Calculations on Ba2 Cu2 La1 O7 Tl1 in Pmm2, #25 (uniaxial strain ε = +0.5% along [001]) with r²SCAN yield an energy relative to the unstrained cell of 0.153 meV/atom and a uniaxial stress, positive in tension of 0.631 GPa.
Calculations on Hf2ZrSSe5 in P3m1 (+1.6% biaxial strain in the (0001) plane, other dimensions held) with LDA yield an energy relative to the unstrained cell of 5.234 meV/atom and a mean in-plane stress, positive in tension of 2.290 GPa.
With GGA-PBE, we obtain for potassium hexabromoselenate in Fm-3m, #225 (uniaxial strain ε = -1% along [110]) an energy relative to the unstrained cell of 0.190 meV/atom and a uniaxial stress, positive in tension of -0.160 GPa.
Calculations on Cd1 Mg2 O4 Zn1 in P3m1, #156 (biaxial ε∥ = -2%, (11-20) plane) with WC yield an energy relative to the unstrained cell of 3.945 meV/atom and a mean in-plane stress, positive in tension of -2.285 GPa.
Calculations on In3GaSe4 in P3m1 (+2% uniaxial strain along [1-100], other dimensions held) with PBE+D3(BJ) yield an energy relative to the unstrained cell of 2.295 meV/atom and a uniaxial stress, positive in tension of 1.312 GPa.
With PET-OMat-S (machine-learned potential), we obtain for Co9 Ta1 Ti1 W1 in P3m1, #156 (uniaxial strain ε = -1.2% along [0001]) an energy relative to the unstrained cell of 2.085 meV/atom and a uniaxial stress, positive in tension of -4.883 GPa.
Calculations on S2 Se1 Zn3 in Cm, #8 (uniaxial strain ε = -0.8% along [100]) with PET-MAD-S 1.6 (machine-learned potential) yield an energy relative to the unstrained cell of 0.380 meV/atom and a uniaxial stress, positive in tension of -0.711 GPa.
With MACE-MPA-0 (machine-learned potential), we obtain for O6 Pb1 Ru2 Sr1 in I-42m, #121 ((110) biaxial strain, ε∥ = +1%, ε⊥ = 0) an energy relative to the unstrained cell of 2.841 meV/atom and a mean in-plane stress, positive in tension of 3.497 GPa.
Calculations on Ag1 Ba2 Sb1 in Fm-3m, #225 (biaxial ε∥ = +1.5%, (001) plane) with GGA-PBEsol yield an energy relative to the unstrained cell of 3.158 meV/atom and a mean in-plane stress, positive in tension of 0.975 GPa.
With PET-OMAD-S (machine-learned potential), we obtain for Zr3TiN4 in Pmmm (+0.8% biaxial strain in the (010) plane) an energy relative to the unstrained cell of 2.569 meV/atom and a mean in-plane stress, positive in tension of 4.493 GPa.
With GFN1-xTB (tight binding), we obtain for As1 Ga3 P2 in Cc, #9 (biaxial ε∥ = -3%, (001) plane) an energy relative to the unstrained cell of 19.27 meV/atom and a mean in-plane stress, positive in tension of -4.761 GPa.
Calculations on hexagonal potassium carbonate (uniaxial strain ε = +1.5% along [0001]) with GGA-PBE yield an energy relative to the unstrained cell of 0.094 meV/atom and a uniaxial stress, positive in tension of 0.282 GPa.
With GGA-PBEsol, we obtain for GaAlAs2 in Cm (-0.75% uniaxial strain along [100]) an energy relative to the unstrained cell of 0.509 meV/atom and a uniaxial stress, positive in tension of -0.933 GPa.
With PBE+D3(BJ), we obtain for ordered W0.5Mo0.5Te2 in P2_1/m, #11 (uniaxial strain ε = +3.6% along [100]) an energy relative to the unstrained cell of 12.48 meV/atom and a uniaxial stress, positive in tension of 4.438 GPa.
Calculations on LiF in Fm-3m (-1% uniaxial strain along [001]) with r²SCAN yield an energy relative to the unstrained cell of 0.308 meV/atom and a uniaxial stress, positive in tension of -1.292 GPa.
Calculations on Ge4 Ni2 Pd1 Pt1 in Pm, #6 (uniaxial strain ε = -3.6% along [010]) with GGA-PBEsol (remark: doubtful) yield an energy relative to the unstrained cell of 5.536 meV/atom.